Calculated properties

When rhombohedral MgGeBi2 in R-3m, no. 166 is calculated with r2SCAN+rVV10, the crystallographic density Dx is 7.30 g/cc, the ΔE vs. competing phases is 94 meV/atom, the cohesion energy is 2.78 eV/atom and the electronic DOS g(EF) is 0.25 per eV per atom. When Cu2SiO3 in P21 is calculated with DFT-r2SCAN, the total magnetic moment per atom is 0.00 μB per atom. We ran r2SCAN+rVV10 on LiO2 in R-3m (remark: the magnetic order is undecided) and found that its largest site-resolved magnetic moment is 0.33 Bohr magnetons, its μ0M is 0.00 T, its magnitude of the spin polarization at the Fermi level is 0.00 % and its energy of the lowest non-ferromagnetic order relative to the ferromagnetic state is -3 meV per magnetic atom. When a (001) slab of monoclinic Mg3InN3 in P2/m, no. 10 is calculated with DFT-r2SCAN, the specific surface energy is 0.73 J/m^2. We ran r2SCAN+U on MgPdV2O6 in Amm2 and found that its formation energy is -2.11 eV/atom. When tetragonal Mo5Si3 in I4/mcm, no. 140 is calculated with DFT-r2SCAN, the total magnetic moment per atom is 0.00 μB per atom. We ran r2SCAN+rVV10 on a (100) slab of tetragonal Na4Cd2Bi2O in I4/mmm, no. 139 and found that its specific surface energy is 0.55 J/m^2. When orthorhombic PtTi2O6 in Pnc2, no. 30 is calculated with DFT-r2SCAN, the total magnetic moment per atom is 0.00 μB per atom. We ran DFT-r2SCAN on orthorhombic MnZrF8 in Cmmm, no. 65 and found that its total magnetic moment per atom is 0.00 μB per atom. We ran r2SCAN+rVV10 on chalcopyrite CuGaSe2 and found that its modulus of rigidity is 32 GPa and its tensile modulus is 84 GPa. When orthorhombic Co3Bi in Pmna, no. 53 is calculated with r2SCAN+rVV10 (remark: the magnetic order is undecided), the total magnetic moment per atom is 1.35 μB per atom. When Ta2B in I4/mcm is calculated with DFT-r2SCAN, the formation energy is -0.59 eV/atom. We ran DFT-r2SCAN on orthorhombic Sn3Ge5 in Aem2, no. 39 and found that its mean atomic volume is 27.2 A^3/atom. When monoclinic Ga2SiO3 in P21, no. 4 is calculated with DFT-r2SCAN, the ΔE vs. competing phases is 62 meV/atom. We ran r2SCAN+rVV10 on half-Heusler LiMgBi in F-43m, no. 216 and found that its modulus of rigidity is 10 GPa and its tensile modulus is 26 GPa. We ran DFT-r2SCAN on Ga2NbO5 in Pna21 and found that its mean atomic volume is 11.8 A^3/atom. We ran DFT-r2SCAN on orthorhombic La2AlCr2N5 in Cmcm, no. 63 and found that its total magnetic moment per atom is 0.60 μB per atom. We ran DFT-r2SCAN on orthorhombic Zn2AsN3 in Imm2, no. 44 and found that its mean atomic volume is 11.5 A^3/atom. We ran LDA against the same mixture relaxed again on cubic Co7Al in Im-3m, no. 229 (compare: mixture) and found that its formation energy with respect to competing phases (LDA) is 139 meV/atom. We ran DFT-r2SCAN on Cr2MnGe in Fm-3m and found that its mean atomic volume is 13.2 A^3/atom. When monoclinic BiGeSe4 in P21/c, no. 14 is calculated with r2SCAN+rVV10, the mean atomic volume is 29.2 A^3/atom. When triclinic Cu3ZrO4 in P1, no. 1 is calculated with DFT-r2SCAN, the mean atomic volume is 11.0 A^3/atom. When hexagonal MnRhO3 in P63/mmc, no. 194 is calculated with r2SCAN+U, the mean atomic volume is 10.6 A^3/atom. We ran DFT-r2SCAN on orthorhombic Cu2MoO3 in Immm, no. 71 and found that its total magnetic moment per atom is 0.00 μB per atom.